formula  space group  system  functional  remark  result
alpha-alumina  R-3c  (Si_Al + Ca_Al) complex, charge 0, atom: O with 1 Si at 1.83 Å, 2 Al at 1.84 to 1.90 Å and 1 Ca at 2.33 Å, 1.8 Å from the defect  DFT-r2SCAN  -  net Bader charge on O in the ground state -1.63 e; defect-induced change in the Bader charge on oxygen 0.04 e
reaction Ir(EtCp)(chd)* → Ir(cyclo[C(CHCH3)CHCHCHCH])(chd)* + H* on Ir(211) precovered with 5.5 H per nm²  -  1.82 nm² cell, chd: 1,3-cyclohexadiene  harmonic transition-state theory on rev-vdW-DF2  this method missed its lab check on clean surfaces' barriers; may be too fast, as any rise to the separated fragments isn't counted  log10 of the reactive sticking probability at 300 °C, assuming no blocking by the layer 0.0
dissociation of adsorbed AlF2I into AlFI* and F* on Al-terminated NiAl(100)  -  -  harmonic transition-state theory on r²SCAN+rVV10//rev-vdW-DF2  the same calculation in rev-vdW-DF2 missed its lab check on barriers  log₁₀ of the forward rate constant kf (s⁻¹) at 200 °C 6.5; log₁₀ of the forward rate constant kf (s⁻¹) at 300 °C 7.6; log₁₀ of the forward rate constant kf (s⁻¹) at 400 °C 8.5; log10 of the backward rate constant in site⁻¹ s⁻¹ at 300 °C and unit coverages 9.0; log10 of the reaction probability per incident gas molecule at 300 °C 0.0
reaction Rh(EtCp)(chd)* → Rh(EtCp)* + chd* on Rh(211) precovered with 1.1 (EtCp) per nm²  -  1.78 nm² cell, chd: 1,3-cyclohexadiene  optB88-vdW//rev-vdW-DF2  the same calculation in rev-vdW-DF2 missed its lab check on clean surfaces' barriers; an adsorbate's ring lies on the surface, and has nearly left its metal; DFT didn't follow the whole path  energy barrier for the surface reaction from the adsorbed initial state 0.17 eV
In2O3 in the amorphous state  -  In atom (neighbours O at 2.13, 2.18, 2.22, 2.40 and 2.44 Å; H at 1.81 Å; nearest metal In at 3.05 Å; 1.81 Å from the defect) at interstitial H (charge -1; as H on metal; nearest metals In at 1.8 Å, In at 2.0 Å, In at 2.9 Å, In at 3.1 Å and In at 3.1 Å)  HSE06 on r²SCAN geometries  such values missed their lab check, which had only other elements; a learned potential made the glass; usually not the lowest form at this charge; includes a lasting rearrangement of the glass  C_Q(¹¹⁵In) -341 MHz; asymmetry ηQ of the quadrupole coupling tensor 0.83
interstitial C at the coincidence interface of Al-terminated θ-CuAl2(001) with Ta-terminated WC-type TaN(0001)  -  one solute atom per 1.08 nm², matched at 3:15 surface cells, rotated by 15°, TaN strained by 0.1% and -3.7%  DFT-PBEsol  the same calculation in r2SCAN missed its lab check; an idealized interface, with no sites tried inside the TaN; the fracture surfaces are metastable; may depend strongly on the coverage; the conductor would break within itself first  ΔW_sep per solute atom (Rice-Wang), solute on the CuAl2 fracture surface, negative for embrittlement -0.25 eV
GaAlAs2 (P-4m2) with Te on 1.56% of the As sites (3.4×10²⁰ cm⁻³)  -  ordered alloy, periodic array of neutral dopants, at the undoped r2SCAN lattice, no spin-orbit coupling  LAK on r²SCAN geometries  not checked against measurements  Γ-valley energy relative to the conduction band minimum in the undoped host 0.144 eV; change with doping in the energy of the zone-centre valley relative to the conduction band edge -0.001 eV; energy of the conduction valley at 0.94 along Γ→M above the CBM, undoped host 0.248 eV; change on doping in the energy of the conduction valley at 0.94 of the way from Γ to M relative to the band edge -0.009 eV
baddeleyite (zirconia)  -  (La_Zr + Cl_O) complex, ground-state structure at each charge state q  DFT-r2SCAN  its two charges lie on unlike sites or axes; one charge would lose its carrier to a band; not checked against measurements  (2+/0) level relative to the valence band maximum -0.01 eV; pressure coefficient of the (+2/0) transition level relative to the valence band maximum -19 meV/GPa; ∂(E_CBM − ε(+2/0))/∂P 19 meV/GPa
the reaction TaBr* → Ta* + Br* on Al-terminated Al3Ta(110) precovered with 17.9 Ta per nm²  -  1.4 nm² cell  harmonic transition-state theory on RPBE//rev-vdW-DF2  -  log₁₀ of the forward rate constant kf (s⁻¹) at 200 °C 11.9; log₁₀ of the forward rate constant kf (s⁻¹) at 300 °C 11.9; log₁₀ of the forward rate constant kf (s⁻¹) at 400 °C 12.0; log10 of the backward rate constant in site⁻¹ s⁻¹ at 300 °C and unit coverages 9.6
supported 4-atom Rh cluster on hydroxylated m-HfO2(-111) bearing 2.3 terminal and 2.3 bridging OH groups per square nanometre  -  -  r²SCAN+rVV10  this method missed its lab check; reactions weren't searched for, so a lower one may exist  energy of the surface-bond-breaking configuration relative to the lowest-energy intact configuration -0.24 eV
m-HfO2(010) with TiN(001) top and bottom electrodes and 3.7 additional O atoms per nm²  -  Hf atom (bonded to 6 O at 1.99 to 2.27 Å; 3.4 Å from the defect's centre; 3.5 Å into the monoclinic HfO2(010) from the electrode's outer plane) at La on Hf's site (2.8 Å into the monoclinic HfO2(010) from the electrode's outer plane) in a stack  r²SCAN ΔSCF  atoms' shifts narrowly missed their lab check; one small model of the interface; the shift's zero is unsure by a few tenths of an eV; the frozen core made Hf's shifts 21% too large in test molecules  binding-energy shift of the Hf 4f photoelectron line from its mean position in defect-free m-HfO2(010) at 3–5.5 Å from the metal -0.62 eV
near-interfacial V_O in an amorphous HfO2/SiO2 bilayer, both layers amorphous  -  0.8 Å deep in a-SiO2, measured from interface 1  DFT-HSE06  one site in one model; one charge is only metastable; this method missed its lab check  ε(0/-1) − E_VBM, a-HfO2 6.92 eV